First-principles data

orthorhombic Pd3Ge in Immm was studied in r2SCAN, where its enthalpy of formation equals -0.35 eV per atom.

Within r2SCAN, Sc3Sn7 in Cmmm is found to have a CIE L* of 84, a CIELAB red-green coordinate a* of 1, a b* coordinate in CIELAB colour space of 0.00 and a chroma (C*ab) of 1.